* V2O5 (space group P-3m1), no spin: r2SCAN formation energy from the elements -2.42 eV per atom [lab value: V2O5 (Pmmn): formation enthalpy = -2.3033 eV/atom (298 K)]
* Lu4B2O9 (space group P21/c): HSE06 formation energy from the elements -3.34 eV per atom
* dititanium oxide (Ti2O) (space group Pnnm): r2SCAN formation energy from the elements -1.97 eV per atom
* SrAl2Se2S2 (space group C2): HSE06 formation energy from the elements -1.51 eV per atom
* RbBrCl2 (space group Pnma): r2SCAN+rVV10 formation energy from the elements -1.29 eV per atom [lab value: RbBrCl2 (phase not stated): formation enthalpy = -116.2 kcal/mol (298 K)]
* CaRhIn2 (space group Cmcm): r2SCAN formation energy from the elements -0.63 eV per atom
* aragonite calcium carbonate (space group Pnma): r2SCAN formation energy from the elements -2.43 eV per atom [lab value: formation enthalpy = -1207.1 kJ/mol (aragonite)]
* Rb2TaCl4F2 (space group C2/m): r2SCAN+rVV10 formation energy from the elements -2.46 eV per atom
* Mg2Hf7Os3Rh6 (space group P-3m1): PBE formation energy from the elements -0.76 eV per atom
* La2CoSn4 (space group P-1): r2SCAN formation energy from the elements -0.63 eV per atom
* UOF (space group P4/nmm): r2SCAN formation energy from the elements -3.57 eV per atom
* MgTa2B6 (space group P6/mmm): PBE formation energy from the elements -0.57 eV per atom
* Y3BiO4Br4 (space group P4mm): r2SCAN formation energy from the elements -2.73 eV per atom
* NdPS (space group Pnma): r2SCAN formation energy from the elements -1.81 eV per atom
* GdAg2 (space group I4/mmm): r2SCAN+rVV10 formation energy from the elements -0.25 eV per atom
* CsPrHgSe3 (space group Cmcm): PBE formation energy from the elements -1.25 eV per atom
* LiBa2AuSb2 (space group P-6m2): r2SCAN+rVV10 formation energy from the elements -1.10 eV per atom
* KTcOF3 (space group Cmcm): r2SCAN formation energy from the elements -2.46 eV per atom
* ZrNi3 (space group P6_3/mmc): r2SCAN formation energy from the elements -0.42 eV per atom
* AuBe2N (space group P3m1): r2SCAN formation energy from the elements -0.68 eV per atom
* K2V3O8 fresnoite: r2SCAN+rVV10 formation energy from the elements -2.61 eV per atom
* Eu2MgCl6 (space group P-3): r2SCAN formation energy from the elements -2.51 eV per atom
* LiNbO3 (space group C2/c): PBE formation energy from the elements -2.54 eV per atom [lab value: LiNbO3 (hexagonal, R3c): formation enthalpy = -1365.2 kJ/mol (298 K)]
* KLiFeS2 (space group Cm): r2SCAN formation energy from the elements -1.17 eV per atom
* HfMoSn4 (space group F222): r2SCAN formation energy from the elements -0.05 eV per atom
* Ba2AgIO6 (space group Fm-3m): r2SCAN formation energy from the elements -1.65 eV per atom
* ferric hydroxide (Fe(OH)3) (space group R3c): r2SCAN formation energy from the elements -1.23 eV per atom [lab value: Fe(OH)3 (phase not stated): formation enthalpy = -823 kJ/mol (298 K, precipitate)]
* Gd3W2B10 (space group P2/m): r2SCAN formation energy from the elements -0.51 eV per atom
* MgS2 (space group Pa-3): r2SCAN formation energy from the elements -1.11 eV per atom
* Rb2MnCl5 (space group Cmc21): r2SCAN+U+rVV10 formation energy from the elements -1.81 eV per atom
* Li3Mg4Al3O10 (space group C2/m): r2SCAN formation energy from the elements -2.96 eV per atom
* NaAuTe2 (space group P4/mbm): r2SCAN+rVV10 formation energy from the elements -0.42 eV per atom